Calculated properties

HfO4Si (F-43m), (110)-oriented surface, 11.7 Å thick film / HSE06@PBE / electron affinity: 4.25 eV
AlGaIn2N4 (P3m1), (11-20)-oriented surface, 6.7 Å thick film / LDA / electron affinity: 4.87 eV
GaAlPSb (R3m), (11-20) surface, 6.2 Å film / PBEsol / electron affinity: 4.95 eV
N2ScY, slab model of the (110) surface, roughly 10 Å in thickness, corresponding to a {100} face of the cubic parent / PBE / electron affinity: 3.00 eV
Hf3Se5Te, 2D form / PBE / electron affinity: 4.89 eV
S3Sc2 (C2/m), (010)-oriented surface, 10.9 Å thick film / PBEsol / electron affinity: 4.21 eV
CdMg4Se5 (R3m), (11-20)-oriented surface, 6.4 Å thick film / LAK / electron affinity: 3.36 eV
SnSe2, Bi substituting for Sn in a sheet, 8.33% Bi / HSE03 / electron affinity: 6.25 eV
CaSnO3 (Pnma), (001) surface, 11.2 Å film / LDA / electron affinity: 4.93 eV
rhombohedral S2W, 2D form, 1L / HSE06@PBE / electron affinity: 3.45 eV
As4I3P3 (Cm), 2D form, 1L / PBE+D3(BJ) (remark: doubtful) / electron affinity: 4.90 eV
fluorite-type F2Sr, (111)-oriented surface, 16.6 Å thick film / PBEsol+D3(BJ) / electron affinity: 0.61 eV
ZnSiCS, (11-20) film, about 8 Å thick (on the ordered crystal's own axes), with Se for the outermost S / HSE06@PBE / electron affinity: 3.58 eV
β-GaSe (P6_3/mmc), 2D form, 3L / PBE+D3(BJ) / electron affinity: 4.02 eV; vs experiment: GaSe (phase not stated): electron affinity = 3.35 eV
cubic K2SiF6 (Fm-3m), (110) surface, 5.8 Å film / r2SCAN / electron affinity: 0.93 eV
2H-SSeW, 2D form, 2L / PBE (remark: doubtful) / electron affinity: 4.53 eV
S3Sb4Se3 (P2/m), 2D form, 1L / r2SCAN+D3(BJ) / electron affinity: 4.91 eV
tetradymite-type Sb2SeTe2 (R-3m), 2D form, 2L / PBE+D3(BJ) / electron affinity: 4.35 eV
INdO (P4/nmm), 2D form, 1L / r2SCAN+D3(BJ) / electron affinity: 4.87 eV
HfSeTe, 2D form / HSE06 / electron affinity: 4.61 eV
As3Ga4Sb (Cm), (010)-oriented surface, 6.1 Å thick film / vdW-DF-cx / electron affinity: 4.40 eV
C2Na2Pd (P-3m1), (11-20)-oriented surface, 8.9 Å thick film / PBEsol / electron affinity: 3.15 eV
wurtzite SZn, (10-10)-oriented surface, 9.8 Å thick film / PBEsol / electron affinity: 3.70 eV; vs experiment: SZn (phase not stated): electron affinity = 3.9 eV (300 K)
LiC (Immm), (010) surface, 7.2 Å film / r2SCAN / electron affinity: 3.40 eV